DFT results

compound, symmetry, theory, density of states at the Fermi level with spin-orbit coupling [per eV per atom]
MnFe2Co3Sn6, P2/m, r²SCAN, 0.40
Mg2TiSn, P4/mmm, r²SCAN, 0.27